Computed values

compound; space group; method; atomic volume [Å³/atom]
Ba2O2Te; C2/m; MACE-MPA-0 (machine-learned potential); 26